First-principles data

crystal, symmetry, theory, result
Ba2MnTiO6 (barium manganese titanium oxide), "Fm-3m, #225", r²SCAN+U, volume 12 A^3/atom
Sc-Ti-Ru compound ScTi2Ru, "Immm, #71", r2SCAN, electronic density of states at the Fermi level N(EF) 0.67 per eV per atom
C2H12F6N6Zr, "P-1, #2", HSE06, computed VBM–CBM gap 6.6 eV
Hf2MoGa, P4/mmm, r2SCAN, electronic density of states at the Fermi level N(EF) 0.52 per eV per atom